First-principles data

A selenium self-interstitial in Al2GeSe (space group I-42d, #122) (at the allowed chemical potentials that minimize its formation energy) was studied in r2SCAN with HSE06 band edges (remark: further charges may be stable), where its ΔH_f (E_F = E_VBM + E_g/2) equals 2.87 eV.
A hydrogen interstitial in Mg3CaGeN4 (space group Cm, #8) (chemical potentials set by the host's decomposition products) was studied in r2SCAN with HSE06 band edges (remark: further charges may be stable), where its ΔH_f (E_F = E_VBM + E_g/2) equals 0.80 eV.
Pm on Sr's site in Sr4Cu2O7 (space group P21/c) (site 4e at 0.29 0.22 0.21, in equilibrium with the phases into which the crystal would decompose) was studied in r2SCAN with HSE06 band edges (remark: further charges may be stable), where its ΔH_f (E_F = E_VBM + E_g/2) equals -0.30 eV.
Within r2SCAN with HSE06 band edges, antisite zinc on the gallium sublattice in stannite-type GaZn2CuSe4 (at the allowed chemical potentials that minimize its formation energy) is found to have a ΔH_f (E_F = E_VBM + E_g/2) of 0.07 eV.